r²SCAN+rVV10 predicts that Cs$_{2}$PbO$_{2}$ (P$\bar{1}$) has a formation energy from the elements of -1.43 eV/atom. r2SCAN predicts that Li$_{10}$Zn$_{3}$Ge$_{4}$O$_{16}$ (P1) has a formation energy from the elements of -2.06 eV/atom.